Simulation summary

[ωB97X-D3(BJ)] gas-phase silylation Cu(hfac)(vtms) + SiH4 → Cu(SiH3)(vtms) + Hhfac, Hhfac: hexafluoroacetylacetone (enol), hfac: hexafluoroacetylacetonate, vtms: vinyltrimethylsilane, SiC5H12: entropy of reaction at 298 K and 1 bar = 67.6 J/(mol K), zero-point energy correction to the reaction enthalpy = 7.3 kJ mol⁻¹
[ωB97X-D3(BJ)] oxidative addition Ir(acac)(CO)2 (g) + SiH4 (g) → IrH(SiH3)(acac)(CO)2 (g), acac: acetylacetonate: entropy of reaction at 298 K and 1 bar = -126.5 J/(mol K), zero-point energy correction to the reaction enthalpy = 5.8 kJ mol⁻¹
[ωB97X-D3(BJ)] the gas-phase abstraction Rh(cod)Cp + CH3 → Rh(cyclo[CH2CH2CHCHCH2CHCHCH])Cp + CH4, cod: 1,5-cyclooctadiene: entropy of reaction at 298 K and 1 bar = 1.8 J/(mol K), zero-point energy correction to the reaction enthalpy = 2.3 kJ mol⁻¹
[ωB97X-D3(BJ)] gas-phase abstraction Ru(cymene)(tmm) + CH3 → Ru(cyclo[C(C(CH3)2)CHCHC(CH3)CHCH])(tmm) + CH4, cymene: p-cymene, tmm: trimethylenemethane: entropy of reaction at 298 K and 1 bar = -3.6 J/(mol K), zero-point energy correction to the reaction enthalpy = 2.8 kJ mol⁻¹
[ωB97X-D3(BJ)] the gas-phase reaction Ru(C2H5)Cp(CO) + Si(OH)(OSiH3)3 → RuH(OSi(OSiH3)3)(C2H5)Cp(CO), second reactant: a molecular model of a lone silanol; surface modeled: silica (remark: a species has a lower, rearranged form): entropy of reaction at 298 K and 1 bar = -228.1 J/(mol K), zero-point energy correction to the reaction enthalpy = 6.8 kJ mol⁻¹
[ωB97X-D3(BJ) (ωB97X-V for some structures)] gas-phase oxidative addition MoCp(CO)(NO) + CH4 → MoH(CH3)Cp(CO)(NO): entropy of reaction at 298 K and 1 bar = -149.7 J/(mol K), zero-point energy correction to the reaction enthalpy = 3.1 kJ mol⁻¹
[ωB97X-D3(BJ)] gas-phase reaction Al(CH3CH(CH3)O)(CH3)2 + SiF(OH)(OSiH3)2 → Al(OSiF(OSiH3)2)(CH3)2 + CH3CH(CH3)OH, second reactant: a molecular model of a silanol beside a fluoride; surface modeled: silica (remark: the pair has a much lower bound form, so the molecule may stay on the site instead; the new group bends back onto the metal, which a surface may not allow): entropy of reaction at 298 K and 1 bar = -42.1 J/(mol K), zero-point energy correction to the reaction enthalpy = 5.3 kJ mol⁻¹
[ωB97X-D3(BJ)] gas-phase formation of SiH2Cl2 and Al(CH3)2Cl from SiHCl3 and AlH(CH3)2 via ligand exchange: entropy of reaction at 298 K and 1 bar = 4.9 J/(mol K), zero-point energy correction to the reaction enthalpy = 4.9 kJ mol⁻¹